First-principles data

amorphous InGaZnO_x (In/Ga/Zn molar ratio 5/1/6), Ga atom (bonded to 4 O; 2.24 Å from the defect) at interstitial H (charge -1; as H on metal; nearest metals In at 1.8 Å, Ga at 2.2 Å, Zn at 2.6 Å, Zn at 2.7 Å and Ga at 2.9 Å); r2SCAN (remark: such values missed their lab check; a learned potential made the glass; usually not the lowest form at this charge); ⁷¹Ga quadrupolar coupling constant C_Q: -12.8 MHz; quadrupole asymmetry parameter η: 0.42
aqueous cleavage of the Si-H bond of Si(OSiH3)2(SiH3)-H (a cluster model of silicon's native oxide) by F⁻ with NH4⁺, with 3 extra water molecules treated explicitly, 1 mol L⁻¹ preassembled etchant, via an associative pathway; ωB97M-V/SMD//B3LYP-D4 (remark: this method missed its lab check); ΔG‡ at 25 °C (maximum rise in G from the reactants or any prior minimum): 63.0 kJ mol⁻¹; base-10 logarithm of the per-bond Eyring rate in s⁻¹ at 25 °C and a pre-associated etchant concentration of 1 mol L⁻¹: 1.8
reaction IrCp(CO)2* → Ir(cyclo[CCHCHCHCH])(CO)2* + H* on Ir(111) precovered with 3.7 NH per nm², lateral cell area: 1.61 nm²; harmonic transition-state theory on RPBE//rev-vdW-DF2 (remark: an adsorbate's ring lies on the surface, and has nearly left its metal; the layer has a lower arrangement that the search missed; the layer rearranges into a higher form than its reference, and a lower one may exist; the search may have missed a lower arrangement of the layer; may be too fast, as any rise to the separated fragments isn't counted); log10(kf/s⁻¹) at 200 °C: 5.1; log10(kf/s⁻¹) at 300 °C: 6.6; log10(kf/s⁻¹) at 400 °C: 7.6
wurtzite AlN (P63mc), C on N's site next to Zn on Al's site, charge -1, spin 1/2, about C3v symmetry, nucleus: N with 3 Al at 1.85 to 1.86 Å and 1 Zn at 2.00 Å, 3.3 Å from the atom with the most spin, mean of 3 alike; r2SCAN on HSE06 geometries; e²Qq/h (¹⁴N): 0.65 MHz; integrated spin magnetization in the atom's Voronoi volume: 0.045 electrons
the gas-phase protolysis IrF5I + HI → IrF4I2 + HF; transition-state theory with Eckart tunneling on r2SCAN-D4//ωB97X-D3(BJ) (remark: the same calculation in ωB97M-V missed its lab check on rates; overstated, as the saddle lies below the reactants; another path may be far faster; strong spin-orbit coupling is left out); log10(k∞/cm³ molecule⁻¹ s⁻¹) at 100 °C: -17.4; log10(k∞/cm³ molecule⁻¹ s⁻¹) at 200 °C: -16.4; log10(k∞/cm³ molecule⁻¹ s⁻¹) at 300 °C: -15.7; log10(k∞/cm³ molecule⁻¹ s⁻¹) at 400 °C: -15.2
amorphous InGaZnO_x (In/Ga/Zn molar ratio 1/4/1), Ga atom (bonded to 4 O; 3.95 Å from the defect) at an O vacancy (charge +2; the missing O was bonded to 1 Ga and 2 Zn; nearest metals Ga at 2.2 Å, Zn at 2.4 Å, Zn at 2.6 Å, Ga at 3.2 Å and Ga at 3.5 Å); r2SCAN (remark: such values missed their lab check; a learned potential made the glass; includes a lasting rearrangement of the glass); ⁷¹Ga quadrupolar coupling constant C_Q: 19.0 MHz; quadrupole asymmetry parameter η: 0.26
hexagonal CdS (P63mc), wurtzite phase, under uniaxial tensile stress in the [2-1-10] direction; r2SCAN; min. phonon freq. (17.5% tensile strain, small-supercell q-points, excl. Γ acoustic modes, imaginary if < 0): 0.96 THz
dissociation of adsorbed SiBrCl into adsorbed SiBr and Cl on Mo/Si-terminated tetragonal MoSi2(110); rev-vdW-DF2 (remark: the saddle is mainly another motion than the bond's breaking); stretched Cl-Si bond length in the TS geometry (bond breaking): 2.17 Å; modulus of the imaginary harmonic frequency of the transition structure on a rigid slab: 33 cm⁻¹; net charge on the adsorbate at the saddle point (Bader partitioning): -0.42 e; ZPE(TS) − ZPE(reactant state): -0.02 eV
c-BN, O_N-V_N associate, at the global minimum of its migration energy profile; r2SCAN (remark: the pair may not be bound; a rival form or path lies close; not checked against measurements); defect relaxation volume in charge state +2 at EF = E_VBM: 0.0 Å^3; relaxation volume ΔV_rel of the +2 charge state, Fermi energy at the conduction band edge: 1.1 Å^3
H-elimination step cyclo[CCHCH2CHCHCHCHCH]* → cyclo[CCCH2CHCHCHCHCH]* + H* on an Rh(100) slab; harmonic transition-state theory on RPBE//rev-vdW-DF2; log10(kf/s⁻¹) at 200 °C: 8.3; log10(kf/s⁻¹) at 300 °C: 9.1; log10(kf/s⁻¹) at 400 °C: 9.7; log10 of the backward rate constant in site⁻¹ s⁻¹ at 300 °C and unit coverages: 7.4
m-ZrO2, Si_Zr-Sr_Zr associate, charge -1, spin 1/2, about C1 symmetry, nucleus: Sr with 8 O at 2.27 to 3.05 Å, part of the defect, 4.59 Å from the atom with the most spin; DD-PBE0 on HSE06 geometries (remark: this charge is never the stable one; the isotropic part lacks core polarization); isotropic hyperfine interaction constant A_iso for ⁸⁷Sr: -3.08 MHz; ⁸⁷Sr anisotropic hyperfine coupling b (A∥ = a + 2b): -1.41 MHz
amorphous InGaZnO_x (In/Ga/Zn molar ratio 1/2/1), O atom (bonded to 2 Ga and 2 Zn; 3.07 Å from the defect) at an O vacancy holding two H (charge +2; as one H on metal and a hydroxyl; the missing O was bonded to 2 Ga and 1 Zn; nearest metals Ga at 1.6 Å, Zn at 2.7 Å, Ga at 2.8 Å, Ga at 2.8 Å and Ga at 3.1 Å); r2SCAN (remark: such values missed their lab check; a learned potential made the glass); ¹⁷O C_Q: 4.11 MHz; quadrupole asymmetry parameter η: 0.62
clean (110) surface of molybdenum, C atom (in C2H6Al; bonded to 3 H and Al, and to Mo of the surface) of the adsorbed product of the step AlHMe2 → AlMe2* + H*, surface concentration Γ = 0.89 nm⁻²; RPBE ΔSCF on r2SCAN+rVV10 geometries (remark: not checked against measurements; the product may have lower forms); core-level C 1s binding-energy shift (relative to C bonded to 3 H and Al in gaseous AlHMe2, after adding the adsorbate-free surface's work function): -1.77 eV
polar orthorhombic (Pca21) HfO2 with Ti on 12.5% of the cation sites, clamped to the polar phase's (111) plane at +2% biaxial strain, in its own lowest orientation, one quasi-random Hf28Ti4O64 cell; HSE06 on r2SCAN+rVV10 geometries (remark: not checked against measurements); highest occupied electronic level measured from that of the polar Pca2_1 film, with energies lined up at the anions: 0.00 eV; E_CBM − E_CBM(polar Pca21 film), aligned at the anions: 0.00 eV
bare Pt(111) slab, one impact of a neutral 4 eV Xe atom, incident axis tilted 45° from the surface normal, two top-layer Pt atoms 1.61 and 0.84 Å off axis, slab T = 0 K, depth from the top host atom (+ below, − above); r2SCAN molecular dynamics (remark: one trajectory, not a mean); depth coordinate of the projectile at time 1.3 fs: -4.35 Å; depth coordinate of the projectile at time 27.2 fs: -3.90 Å; depth coordinate of the projectile at time 53.7 fs: -3.43 Å; depth coordinate of the projectile at time 80.1 fs: -2.97 Å; depth coordinate of the projectile at time 107.1 fs: -2.52 Å; depth coordinate of the projectile at time 130.4 fs: -2.23 Å
low quartz (SiO2), C_O-V_O associate, net magnetization 1 μB (q = -1), 0 μB (q = -2); HSE06 (remark: such values missed their lab check); Franck–Condon relaxation energy in charge state -1 after a vertical transition from charge state -2: 1.56 eV; Huang–Rhys factor for lattice relaxation after the charge-state change -2 → -1, evaluated in charge state -1: 30; effective vibrational quantum ħΩ at charge -1 along the generalized coordinate Q between charge states -1 and -2: 46 meV; Franck–Condon relaxation energy in charge state -2 after a vertical transition from charge state -1: 1.54 eV; Huang–Rhys factor for lattice relaxation after the charge-state change -1 → -2, evaluated in charge state -2: 28; effective vibrational quantum ħΩ at charge -2 along the generalized coordinate Q between charge states -1 and -2: 47 meV
α-GaN, As_N-N_i associate, net magnetization 1 μB (q = 0), 0 μB (q = -1); HSE06 (remark: the pair isn't bound at some charges; such values missed their lab check); emission linewidth at 0 K for hole capture by the -1 charge state: 0.37 eV
Si• with Ge, O and Si back bonds near the interface of HfO2/SiO2 on Si0.5Ge0.5(001) coherently strained to Si, 0.4 Å into the Si0.5Ge0.5 from interface 4, the lower (001) face of Si0.5Ge0.5 against SiO2, total charge 0, reaction: Si-H + H′2 → Si-H′ + HH′; HSE06 (remark: one path at one site in one model; the products have a lower arrangement; this method missed its lab check); EFS relative to isolated neutral passivated site + H2(g): 0.51 eV
4H-SiC, point defect Fe_Si, hexagonal Si site, spin moment 4 μB in charge state 0 and 5 μB in charge state -1; HISS; generalised configuration coordinate offset ΔQ between the 0 and -1 charge states: 0.65 amu^½ Å; maximum atomic displacement between charge states 0 and -1: 0.06 Å
fluorinated monoclinic HfO2(001), with 7.6 bridging F per nm², then modified (added HF: 0.9 per nm²), recoil ejection of HfF from the surface, kick along the outward normal to the group HfF as a whole, which has 4 Hf-O and 2 Hf-F bonds to the surface and whose Hf lies 1.74 Å below the highest atom, 1.06 nm² cell at 0 K; HSE06 on r2SCAN geometries (remark: not checked against measurements); energy to remove a neutral HfF fragment to infinity without any relaxation: 20.85 eV
Wulff shape of monoclinic (P21/c) Hf0.5Zr0.5O2, with water at a chemical potential of -1.0 eV from a free molecule's energy at 0 K, built from the faces (-101), (-111), (001), (010), (011), (100), (101), (110), (111); r2SCAN+rVV10 (remark: not checked against measurements); (111) facet area fraction: 12 %; (001) facet area fraction: 8 %
diamond cubic Si (Fd-3m), Au on Si's site next to interstitial vanadium (V, which isn't a vacancy), net spin 1 μB at charge +1 and 2 μB at charge 0; HSE06 (remark: may be a broken-symmetry spin state; such values missed their lab check); Franck–Condon relaxation energy in charge state +1 after a vertical transition from charge state 0: 0.09 eV; Huang–Rhys factor for lattice relaxation after the charge-state change 0 → +1, evaluated in charge state +1: 5.0; effective vibrational quantum ħΩ at charge +1 along the generalized coordinate Q between charge states +1 and 0: 18 meV; Franck–Condon relaxation energy in charge state 0 after a vertical transition from charge state +1: 0.06 eV; Huang–Rhys factor for lattice relaxation after the charge-state change +1 → 0, evaluated in charge state 0: 3.7; effective vibrational quantum ħΩ at charge 0 along the generalized coordinate Q between charge states +1 and 0: 18 meV
tetragonal TiTaN2 (I41/amd), vacancy-assisted Sn migration, ordered compound, not a random alloy, X_N–V_N pair (X = migrating atom); RPBE on r2SCAN geometries (remark: not checked against measurements; activation energies built on it missed their lab check); migration energy along [010]: 2.20 eV; upper limit on the migration energy for diffusion in all three dimensions: 2.26 eV; energy of the highest solute–vacancy exchange transition state above the lowest-energy solute–vacancy pair: 0.96 eV
an extra Sn atom in amorphous Ir45Ta55, relaxed from the largest voids, mean over sites; PBEsol on r2SCAN geometries (remark: not checked against measurements; a learned potential made the glass); solution energy relative to bulk Sn: 0.67 eV